Simulation summary

With HSE06 hybrid DFT, we obtain for a neutral Cu vacancy (next to 4 Cu and 6 Sn) in AuCu5Sn4 (P1) (30-atom cell, from the pure elements) (remark: doubtful: it includes the strain energy of another functional's geometry) a formation enthalpy of 0.35 eV.
With r2SCAN+rVV10, we obtain for a sheet of SnZnSSe (P3m1) (3 layers) a ⟨d_NN⟩ of 2.479 Å, a thickness d from the bottommost to the topmost atom of 20.81 Å and an average interlayer distance d of 7.983 Å.
With MS-PBEl, we obtain for TiW4 (I4/m) (remark: doubtful: it includes the strain energy of another functional's geometry) a formation energy from the elements of -0.08 eV per atom.
With HSE06 hybrid DFT, we obtain for In2NTi2 (R-3m) an electronic DOS in a window of about ±0.2 eV centered on the Fermi energy of 0.422 states/eV per atom.